MoO2Br2* on B-precovered Mo(110), 23.2 B nm⁻² (periodic surface cell of 1.12 square nanometres) was studied in rev-vdW-DF2 (remark: this method missed its lab check on clean surfaces), where its surface binding energy of the adsorbate, E_b (negative if bound) equals -0.53 eV.

CH3CH(CH3)CHC(CH3)CH3 on Ru(10-15) was studied in optB88-vdW//rev-vdW-DF2 (remark: the same calculation in rev-vdW-DF2 missed its lab check), where its surface binding energy of the adsorbate, E_b (negative if bound) equals -1.91 eV and its formation energy w.r.t. CH4(g) + H2(g) equals 3.13 eV.